Calculated properties

PBEsol gives LuScO₂ (space group R3̄m) a bulk modulus of 130 GPa. LDA gives the (110) Cs₂HfCl₄Br₂ surface (space group C2/m) (12.7 Å thick) an ionization energy of 6.21 eV.